Relaxed structures from a DFT study of HI adsorbed on Mo(110) precovered with 2.7 CH2CHCH2 per nm²

They can include metastable forms and reference structures, such as a clean host or a free molecule. Learned potentials proposed many of the starting structures, and made any amorphous part.

A slab (C9H16IMo64), relaxed in rev-vdW-DF2 with the first 32 atoms held:
90
Lattice="10.9074 0 0 -3.6358 10.2836 0 0 0 22.5" pbc="T T F"
Mo 0 0 6
Mo 2.727 0 6
Mo 5.454 0 6
Mo 8.181 0 6
Mo -0.909 2.571 6
Mo 1.818 2.571 6
Mo 4.545 2.571 6
Mo 7.272 2.571 6
Mo -1.818 5.142 6
Mo 0.909 5.142 6
Mo 3.636 5.142 6
Mo 6.363 5.142 6
Mo -2.727 7.713 6
Mo 0 7.713 6
Mo 2.727 7.713 6
Mo 5.454 7.713 6
Mo 0.909 1.285 8.226
Mo 3.636 1.285 8.226
Mo 6.363 1.285 8.226
Mo 9.089 1.285 8.226
Mo 0 3.856 8.226
Mo 2.727 3.856 8.226
Mo 5.454 3.856 8.226
Mo 8.181 3.856 8.226
Mo -0.909 6.427 8.226
Mo 1.818 6.427 8.226
Mo 4.545 6.427 8.226
Mo 7.272 6.427 8.226
Mo -1.818 8.998 8.226
Mo 0.909 8.998 8.226
Mo 3.636 8.998 8.226
Mo 6.363 8.998 8.226
Mo 0.898 5.138 10.435
Mo 3.635 5.13 10.449
Mo 6.367 5.14 10.437
Mo 5.458 7.697 10.447
Mo 0.015 0.007 10.461
Mo 5.438 0.023 10.468
Mo 1.826 2.563 10.489
Mo 4.551 2.573 10.478
Mo 7.271 2.573 10.48
Mo 9.984 2.56 10.47
Mo 9.09 5.133 10.457
Mo -2.728 7.725 10.463
Mo 0.006 7.719 10.489
Mo 2.726 7.703 10.471
Mo -0.89 10.273 10.463
Mo 4.542 10.274 10.458
Mo 0.949 1.23 12.601
Mo 9.101 1.312 12.646
Mo 2.711 3.914 12.597
Mo 5.458 3.887 12.636
Mo 8.133 3.947 12.636
Mo -0.906 6.375 12.592
Mo 1.871 6.377 12.636
Mo 7.321 6.441 12.621
Mo 4.577 6.474 12.633
Mo -1.843 8.982 12.647
Mo 0.868 8.986 12.643
Mo 3.624 9.033 12.565
Mo 6.414 1.236 12.658
Mo 0.012 3.806 12.727
Mo 6.349 8.996 12.7
Mo 3.675 1.331 12.773
C -0.343 2.113 14.38
C 3.973 3.16 14.388
C 4.888 8.151 14.365
C -1.315 4.389 14.528
C 7.372 8.002 14.495
C 5.075 0.971 14.64
H 9.542 1.641 14.641
H 4.978 3.684 14.629
H 4.769 7.034 14.635
H 6.07 1.524 14.723
H 8.557 3.934 14.698
H 7.31 6.879 14.695
H 0.452 1.44 14.802
H 3.165 3.815 14.806
H 4.009 8.691 14.801
C 6.152 8.73 14.836
C 3.933 1.8 14.921
C -0.221 3.491 14.866
H -1.292 5.378 15.014
H -2.608 8.389 14.966
I 0.97 7.446 15.06
H 5.132 0.021 15.175
H 3.17 1.503 15.645
H 0.546 3.766 15.595
H 6.155 9.546 15.564
H 2.331 7.924 16.175

A slab (C9H16IMo64), relaxed in rev-vdW-DF2 with the first 32 atoms held:
90
Lattice="10.9074 0 0 -3.6358 10.2836 0 0 0 22.5" pbc="T T F"
Mo 0 0 6
Mo 2.727 0 6
Mo 5.454 0 6
Mo 8.181 0 6
Mo -0.909 2.571 6
Mo 1.818 2.571 6
Mo 4.545 2.571 6
Mo 7.272 2.571 6
Mo -1.818 5.142 6
Mo 0.909 5.142 6
Mo 3.636 5.142 6
Mo 6.363 5.142 6
Mo -2.727 7.713 6
Mo 0 7.713 6
Mo 2.727 7.713 6
Mo 5.454 7.713 6
Mo 0.909 1.285 8.226
Mo 3.636 1.285 8.226
Mo 6.363 1.285 8.226
Mo 9.089 1.285 8.226
Mo 0 3.856 8.226
Mo 2.727 3.856 8.226
Mo 5.454 3.856 8.226
Mo 8.181 3.856 8.226
Mo -0.909 6.427 8.226
Mo 1.818 6.427 8.226
Mo 4.545 6.427 8.226
Mo 7.272 6.427 8.226
Mo -1.818 8.998 8.226
Mo 0.909 8.998 8.226
Mo 3.636 8.998 8.226
Mo 6.363 8.998 8.226
Mo -0.909 10.27 10.424
Mo 1.817 10.274 10.443
Mo 8.154 0.019 10.478
Mo 10.897 0.01 10.454
Mo -0.894 2.58 10.452
Mo 1.831 2.566 10.466
Mo 4.558 2.556 10.482
Mo 7.276 2.567 10.482
Mo 0.928 5.146 10.473
Mo 3.642 5.127 10.454
Mo 9.085 5.138 10.457
Mo 6.349 5.168 10.453
Mo 0.008 7.716 10.455
Mo 2.731 7.709 10.487
Mo 5.441 7.715 10.479
Mo 8.179 7.699 10.463
Mo 0.911 1.18 12.598
Mo 3.644 1.283 12.641
Mo 0.007 3.798 12.637
Mo 5.474 3.907 12.602
Mo 8.191 3.92 12.558
Mo 1.864 6.338 12.589
Mo 7.291 6.484 12.641
Mo 0.892 8.945 12.631
Mo -1.863 8.989 12.601
Mo 6.353 9.046 12.601
Mo 3.576 9.05 12.645
Mo 9.064 1.329 12.72
Mo 2.706 3.801 12.687
Mo -0.883 6.427 12.697
Mo 4.582 6.43 12.67
Mo 6.288 1.337 12.769
C 9.438 3.009 14.38
C 0.563 7.255 14.365
C 10.364 0.709 14.508
C -1.919 7.422 14.481
C 3.364 2.309 14.596
C 5.882 2.625 14.587
H -0.437 3.453 14.64
H 0.696 8.368 14.637
H 0.493 1.141 14.679
H 5.625 3.728 14.7
H -1.848 8.545 14.675
C 4.722 1.753 14.759
H 3.314 3.423 14.791
H 8.671 3.702 14.81
C -0.706 6.687 14.833
H 1.437 6.697 14.791
C 9.285 1.626 14.854
H 8.056 7.044 14.948
H 6.689 10 14.99
I 4.463 7.885 15.079
H 2.599 1.813 15.204
H 6.744 2.438 15.237
H 4.826 0.885 15.418
H 8.533 1.36 15.601
H -0.721 5.865 15.553
H 3.084 7.484 16.166

A slab (C9H16IMo64), relaxed in rev-vdW-DF2 with the first 32 atoms held:
90
Lattice="10.9074 0 0 -3.6358 10.2836 0 0 0 22.5" pbc="T T F"
Mo 0 0 6
Mo 2.727 0 6
Mo 5.454 0 6
Mo 8.181 0 6
Mo -0.909 2.571 6
Mo 1.818 2.571 6
Mo 4.545 2.571 6
Mo 7.272 2.571 6
Mo -1.818 5.142 6
Mo 0.909 5.142 6
Mo 3.636 5.142 6
Mo 6.363 5.142 6
Mo -2.727 7.713 6
Mo 0 7.713 6
Mo 2.727 7.713 6
Mo 5.454 7.713 6
Mo 0.909 1.285 8.226
Mo 3.636 1.285 8.226
Mo 6.363 1.285 8.226
Mo 9.089 1.285 8.226
Mo 0 3.856 8.226
Mo 2.727 3.856 8.226
Mo 5.454 3.856 8.226
Mo 8.181 3.856 8.226
Mo -0.909 6.427 8.226
Mo 1.818 6.427 8.226
Mo 4.545 6.427 8.226
Mo 7.272 6.427 8.226
Mo -1.818 8.998 8.226
Mo 0.909 8.998 8.226
Mo 3.636 8.998 8.226
Mo 6.363 8.998 8.226
Mo 0.017 0.014 10.45
Mo 2.728 7.713 10.442
Mo 5.444 0.013 10.465
Mo 1.834 2.553 10.472
Mo 4.553 2.576 10.454
Mo 7.268 2.561 10.458
Mo 9.976 2.585 10.468
Mo 0.914 5.137 10.477
Mo 3.637 5.122 10.474
Mo 6.381 5.117 10.485
Mo -1.806 5.159 10.458
Mo 0.011 7.699 10.468
Mo 5.452 7.691 10.45
Mo 8.171 7.719 10.474
Mo -0.901 10.261 10.463
Mo 4.575 10.281 10.469
Mo 6.396 1.229 12.596
Mo 0.903 1.314 12.578
Mo 0.02 3.81 12.587
Mo 2.798 3.846 12.647
Mo 1.795 6.434 12.647
Mo 4.626 6.435 12.619
Mo 7.311 6.441 12.587
Mo -1.761 9.014 12.642
Mo 0.999 8.959 12.637
Mo 3.617 8.967 12.57
Mo 9.067 1.227 12.657
Mo 3.637 1.276 12.708
Mo 5.467 3.904 12.657
Mo -0.91 6.376 12.66
Mo 8.217 3.799 12.756
Mo 6.404 8.989 12.751
C 2.195 0.419 14.382
C 8.348 5.533 14.424
C 4.786 8.213 14.375
C 4.669 0.261 14.496
C 9.676 0.075 14.647
C 6.772 3.583 14.611
H 7.468 6.242 14.643
H 3.81 8.783 14.616
H 8.674 0.607 14.725
H 5.896 4.308 14.727
H 0.965 9.419 14.689
H -1.568 9.588 14.651
H 1.338 0.986 14.812
H 4.685 7.185 14.813
C 3.461 0.988 14.851
C 8.069 4.175 14.909
H -1.638 5.971 14.878
C 5.959 8.927 14.895
H 5.603 0.622 14.964
I 1.942 5.037 15.065
H 10.437 0.588 15.24
H 6.583 2.648 15.152
H 3.472 1.819 15.561
H 8.742 3.702 15.627
H 6.611 8.454 15.633
H 3.437 5.462 16.002

A slab (C9H16IMo64), relaxed in rev-vdW-DF2 with the first 32 atoms held:
90
Lattice="10.9074 0 0 -3.6358 10.2836 0 0 0 22.5" pbc="T T F"
Mo 0 0 6
Mo 2.727 0 6
Mo 5.454 0 6
Mo 8.181 0 6
Mo -0.909 2.571 6
Mo 1.818 2.571 6
Mo 4.545 2.571 6
Mo 7.272 2.571 6
Mo -1.818 5.142 6
Mo 0.909 5.142 6
Mo 3.636 5.142 6
Mo 6.363 5.142 6
Mo -2.727 7.713 6
Mo 0 7.713 6
Mo 2.727 7.713 6
Mo 5.454 7.713 6
Mo 0.909 1.285 8.226
Mo 3.636 1.285 8.226
Mo 6.363 1.285 8.226
Mo 9.089 1.285 8.226
Mo 0 3.856 8.226
Mo 2.727 3.856 8.226
Mo 5.454 3.856 8.226
Mo 8.181 3.856 8.226
Mo -0.909 6.427 8.226
Mo 1.818 6.427 8.226
Mo 4.545 6.427 8.226
Mo 7.272 6.427 8.226
Mo -1.818 8.998 8.226
Mo 0.909 8.998 8.226
Mo 3.636 8.998 8.226
Mo 6.363 8.998 8.226
Mo 0.921 5.123 10.442
Mo 6.351 5.13 10.446
Mo -0.907 10.263 10.446
Mo 4.536 10.273 10.431
Mo 5.434 0.019 10.48
Mo 10.894 0.012 10.483
Mo 1.841 2.55 10.493
Mo -0.892 2.578 10.452
Mo 4.554 2.576 10.467
Mo 7.293 2.555 10.479
Mo 3.629 5.145 10.48
Mo 9.08 5.154 10.486
Mo -2.713 7.723 10.455
Mo 0.018 7.702 10.478
Mo 2.735 7.708 10.48
Mo 5.472 7.685 10.481
Mo 0.975 1.289 12.631
Mo 6.414 1.291 12.629
Mo 0.01 3.8 12.63
Mo 5.477 3.791 12.606
Mo 2.693 3.9 12.618
Mo 8.156 3.871 12.601
Mo -0.867 6.375 12.565
Mo -1.799 8.912 12.614
Mo 0.897 8.995 12.647
Mo 3.7 8.995 12.583
Mo 6.374 9.024 12.595
Mo 1.856 6.393 12.666
Mo 4.575 6.48 12.666
Mo 3.666 1.232 12.761
Mo 9.139 1.253 12.755
Mo 7.272 6.378 12.758
C 9.222 2.95 14.426
C 3.791 2.974 14.417
C 7.475 8.131 14.397
C 7.71 0.944 14.595
C 2.242 1.008 14.628
C 5.895 6.199 14.643
H 6.812 1.627 14.737
H 8.325 3.639 14.652
H 2.921 3.69 14.665
H 6.62 8.862 14.654
H 1.367 1.72 14.752
H 5.038 6.933 14.769
H -2.483 8.534 14.822
C 3.54 1.611 14.905
C 8.989 1.579 14.903
H -0.776 3.415 14.872
H 4.719 3.402 14.854
C 7.208 6.776 14.902
I 1.657 7.79 15.081
H 3.925 10.268 15.108
H 2.079 0.071 15.172
H 5.711 5.266 15.188
H 9.671 1.126 15.626
H 4.22 1.15 15.625
H 7.889 6.317 15.622
H 0.166 7.42 15.989

A slab (C9H16IMo64), relaxed in rev-vdW-DF2 with the first 32 atoms held:
90
Lattice="10.9074 0 0 -3.6358 10.2836 0 0 0 22.5" pbc="T T F"
Mo 0 0 6
Mo 2.727 0 6
Mo 5.454 0 6
Mo 8.181 0 6
Mo -0.909 2.571 6
Mo 1.818 2.571 6
Mo 4.545 2.571 6
Mo 7.272 2.571 6
Mo -1.818 5.142 6
Mo 0.909 5.142 6
Mo 3.636 5.142 6
Mo 6.363 5.142 6
Mo -2.727 7.713 6
Mo 0 7.713 6
Mo 2.727 7.713 6
Mo 5.454 7.713 6
Mo 0.909 1.285 8.226
Mo 3.636 1.285 8.226
Mo 6.363 1.285 8.226
Mo 9.089 1.285 8.226
Mo 0 3.856 8.226
Mo 2.727 3.856 8.226
Mo 5.454 3.856 8.226
Mo 8.181 3.856 8.226
Mo -0.909 6.427 8.226
Mo 1.818 6.427 8.226
Mo 4.545 6.427 8.226
Mo 7.272 6.427 8.226
Mo -1.818 8.998 8.226
Mo 0.909 8.998 8.226
Mo 3.636 8.998 8.226
Mo 6.363 8.998 8.226
Mo 0.003 0.012 10.447
Mo 0.913 5.15 10.445
Mo -0.906 10.263 10.447
Mo 5.427 0.017 10.486
Mo 1.827 2.569 10.491
Mo 4.55 2.595 10.459
Mo 7.264 2.574 10.471
Mo 9.979 2.566 10.455
Mo -1.813 5.135 10.472
Mo 3.62 5.139 10.471
Mo 6.351 5.143 10.455
Mo -2.731 7.73 10.473
Mo 0.016 7.709 10.48
Mo 2.728 7.717 10.473
Mo 5.45 7.701 10.459
Mo 4.545 10.264 10.451
Mo 0.921 1.248 12.584
Mo 6.43 1.297 12.603
Mo 9.1 1.327 12.634
Mo 2.7 3.883 12.611
Mo 5.415 3.861 12.646
Mo 8.142 3.966 12.634
Mo -0.891 6.403 12.598
Mo 7.321 6.43 12.62
Mo 4.57 6.459 12.633
Mo -1.842 8.976 12.605
Mo 3.592 9.055 12.603
Mo 3.588 1.3 12.737
Mo 0.004 3.815 12.709
Mo 1.811 6.42 12.675
Mo 0.944 9.032 12.67
Mo 6.331 8.994 12.703
C -0.347 2.129 14.37
C 5.187 2.068 14.378
C 4.887 8.155 14.368
C -1.279 4.422 14.523
C 7.36 7.991 14.503
H 9.536 1.665 14.633
H 4.773 7.039 14.631
C 0.215 10.246 14.626
H 6.142 1.477 14.651
H 8.586 3.998 14.711
H 7.279 6.87 14.698
H 0.447 1.451 14.786
H 5.297 3.099 14.807
H 4.001 8.696 14.794
C 6.149 8.728 14.843
H 1.188 9.673 14.752
C 3.979 1.391 14.881
C -0.201 3.503 14.855
H -1.22 5.419 14.996
H -2.618 8.36 14.974
H -0.61 9.763 15.163
I 1.653 6.735 15.486
H 3.331 1.891 15.605
H 0.571 3.756 15.587
H 6.157 9.555 15.558
H 2.176 5.378 16.392
